Simulation summary

single adsorbed gold atom on (111)-oriented iridium strained 3% in biaxial tension by r2SCAN+rVV10 (remark: the program warned about an electronic state) => shortest interatomic distance to Ir at the top of the lowest hopping barrier 2.60 Å, elevation above the unadsorbed surface's outermost atom at the activated state of the easiest hop 2.15 Å, q_Bader at the saddle point of the easiest hop -0.08 e, magnitude of the adatom's Hirshfeld spin moment at the transition state of the lowest-barrier hop 0.00 Bohr magnetons